Computed values

rev-vdW-DF2 run on splitting of surface-bound BO into adsorbed boron and oxygen atoms on Mo(111) (remark: not checked against measurements) finished: ΔE of reaction with adsorbates at infinite separation = 0.33 eV
r2SCAN meta-GGA run on Mo substituting for Si at the coincidence interface of tetragonal MoSi2(110) with β-Si3N4(0001), single antisite per 0.53 nm², domain-matched 3:1 in surface cells, rotated 29.9°, residual strain of 3.1% and 2.8% in the Si₃N₄ (remark: this method missed its lab check; an idealized interface, with no sites tried inside the Si3N4; the fracture surfaces are metastable) finished: work-of-separation change per antisite atom, Rice–Wang, MoSi₂ fracture surface (embrittling if negative) = 0.72 eV, change in work of separation normalised per unit area, antisite on the MoSi₂ fracture surface = 0.22 J/m²